DFT results

Within GFN1-xTB (tight binding), Nb7Mo (space group I4/mmm, tetragonal) (remark: without LO-TO splitting) is found to have a top optical phonon of 177 cm⁻¹.

Within MACE-MPA-0 (machine-learned potential), Pb5Mg2Se2Te5 (space group R3m, rhombohedral) (remark: without LO-TO splitting) is found to have a top optical phonon of 213 cm⁻¹.

Within MACE-MPA-0 (machine-learned potential), In2B2PAsSb2 (space group Amm2, orthorhombic) (remark: without LO-TO splitting) is found to have a top optical phonon of 461 cm⁻¹.

Within HSE06, Pt5InGe (space group P4/mmm) (remark: without LO-TO splitting) is found to have a top optical phonon of 245 cm⁻¹.

Ba6InBiSb (space group P-6, hexagonal) was studied in SevenNet-0 (machine-learned potential) (remark: without LO-TO splitting), where its top optical phonon equals 78 cm⁻¹.

Within rVV10, CrMnO2F2 (space group Cmmm, orthorhombic) (remark: without LO-TO splitting) is found to have a top optical phonon of 638 cm⁻¹.

Within r2SCAN, PuIr3B2 (space group P6/mmm, hexagonal) (+2.4% biaxial strain in the (0001) plane) (remark: doubtful; without LO-TO splitting) is found to have a top optical phonon of 643 cm⁻¹.

Within LDA, RbPbRhF6 (space group F-43m, cubic) (remark: without LO-TO splitting) is found to have a top optical phonon of 574 cm⁻¹.